Calculated properties

| Compound | Symmetry | Case | Theory | Remark | Result |
|---|---|---|---|---|---|
| wurtzite magnesium telluride | - | As at the Te position (As_Te), 1 in 18 | PBE | doubtful | net spin magnetic moment per cell 0.312 μ_B; largest on-site spin moment 0.125 μ_B |
| orthorhombic ordered Ge0.25Si0.75O2 | Cmmm, No. 65 | neutral Si vacancy (V_Si) (site 2 of 2), 24-atom cell | LDA | doubtful: the moment doesn't fit the electron count, so bands are partly filled on this k-mesh | net spin magnetic moment per cell 2.533 μ_B; largest on-site spin moment 0.362 μ_B |
| titanium dioxide(B) | - | N at the O position (N_O) (site 3 of 4), 3.12% N | BLYP | - | net spin magnetic moment per cell 1 μ_B; largest on-site spin moment 0.762 μ_B |
| WMoO6 | Pc | V substituting for W, 1 in 4 | r2SCAN+rVV10 | doubtful | net spin magnetic moment per cell 0.380 μ_B; largest on-site spin moment 0.044 μ_B |
| thortveitite-type scandium disilicate | - | Ti at the Sc position (Ti_Sc), 1 in 10 | PBE | - | net spin magnetic moment per cell 1 μ_B; largest on-site spin moment 0.692 μ_B |
| ice VIII (water) | - | N at the O position (N_O), 25% N | r²SCAN | - | net spin magnetic moment per cell 1 μ_B; largest on-site spin moment 0.258 μ_B |
| GeSiN2O | P21 | B substituting for Si, 25% B | PBEsol | - | net spin magnetic moment per cell 1 μ_B; largest on-site spin moment 0.190 μ_B |
| InGa3O6 | Cm | N substituting for O (site 1 of 6), 16.7% N | PBEsol | - | net spin magnetic moment per cell 1 μ_B; largest on-site spin moment 0.549 μ_B |
| trigonal ordered MoS0.5SeTe0.5 | P3m1, No. 156 | neutral Mo vacancy (V_Mo) (next to 3 Se and 3 Te), under +1.6% of biaxial strain in the (0001) plane, 24-atom cell | r2SCAN+rVV10 | doubtful: the moment doesn't fit the electron count, so bands are partly filled on this k-mesh | net spin magnetic moment per cell 0.750 μ_B; largest on-site spin moment 0.090 μ_B |
| ordered W0.5Mo0.5S1.25Se0.75 | - | I at the Se position (I_Se) (site 2 of 3) in a sheet, 11.1% I | LAK | - | net spin magnetic moment per cell 1 μ_B; largest on-site spin moment 0.776 μ_B |
| PbO | - | neutral Pb vacancy in a sheet, 36-atom cell | LDA | - | net spin magnetic moment per cell 2 μ_B; largest on-site spin moment 0.105 μ_B |
| hexagonal ordered W0.5Mo0.5O2 | P-6m2, No. 187 | neutral interstitial W (W_i), 24-atom cell | PBE+D3(BJ) | doubtful: the moment doesn't fit the electron count, so bands are partly filled on this k-mesh | net spin magnetic moment per cell 3.844 μ_B; largest on-site spin moment 1.914 μ_B |
| trigonal HfSnSSe3 | P3m1, No. 156 | Sb at the Se position (Sb_Se) (site 1 of 3), 1 in 12 | HSE06 | doubtful | net spin magnetic moment per cell 0.000 μ_B; largest on-site spin moment 0.000 μ_B |
| hexagonal ordered W0.5Mo0.5STe | P-6m2, No. 187 | neutral H in an interstitial position (H_i), 24-atom cell | r2SCAN+rVV10 | doubtful | net spin magnetic moment per cell 0.438 μ_B; largest on-site spin moment 0.071 μ_B |
| monoclinic ordered Si0.5Ge0.5 | C2/m, No. 12 | N at the Ge position (N_Ge), under -1% of biaxial strain in the (11-20) plane ({110} on the underlying cubic axes), 12.5% N | PBEsol | doubtful | net spin magnetic moment per cell 0.214 μ_B; largest on-site spin moment 0.043 μ_B |
| monoclinic ordered Sc0.25In0.25Al0.5N | Pm, No. 6 | Ge at the N position (Ge_N) (next to 3 Al and 1 In), 1 in 16 | AM05 | - | net spin magnetic moment per cell 0.999 μ_B; largest on-site spin moment 0.257 μ_B |
| rhombohedral rubidium hexafluorobismuthate | R-3, No. 148 | neutral interstitial F (F_i), under +2% of biaxial strain in the (0001) plane, 24-atom cell | PBEsol | - | net spin magnetic moment per cell 1 μ_B; largest on-site spin moment 0.450 μ_B |
| GaAlAs2 | P3m1 | neutral As vacancy (next to 1 Al and 3 Ga), under +2.4% of biaxial strain in the (0001) plane, 32-atom cell | PBE | doubtful | net spin magnetic moment per cell 0.333 μ_B; largest on-site spin moment 0.036 μ_B |
| trigonal zinc silicon nitride | P3m1, No. 156 | C at the N position (C_N) (next to 1 Si), under +3.6% of biaxial strain in the (0001) plane (on the ordered crystal's own axes), 1 in 18 | PBEsol | doubtful: the moment doesn't fit the electron count, so bands are partly filled on this k-mesh | net spin magnetic moment per cell 0.778 μ_B; largest on-site spin moment 0.160 μ_B |
| CrOCl | Pmmn | neutral O interstitial, 24-atom cell | r2SCAN+rVV10 | - | net spin magnetic moment per cell 24 μ_B; largest on-site spin moment 2.919 μ_B |
| tetragonal barium lanthanum gallium oxide (BaLaGaO4) | I4mm, No. 107 | neutral Ga vacancy (V_Ga), 35-atom cell | PBE+D3 | - | net spin magnetic moment per cell 3 μ_B; largest on-site spin moment 0.298 μ_B |
| tetragonal hafnium silicate | I-4m2, No. 119 | Al at the Si position (Al_Si), under +1% of biaxial strain in the (001) plane (on the ordered crystal's own axes), 1 in 4 | SCAN | - | net spin magnetic moment per cell 1 μ_B; largest on-site spin moment 0.139 μ_B |
| trigonal titanium tin selenide (TiSnSe4) | P3m1, No. 156 | neutral interstitial Sn (Sn_i), 24-atom cell | LDA | doubtful | net spin magnetic moment per cell 0.001 μ_B |
| Hf3Si3N8 | R3 | neutral N vacancy (next to 3 Si), 28-atom cell | PBEsol | - | net spin magnetic moment per cell 0.947 μ_B; largest on-site spin moment 0.162 μ_B |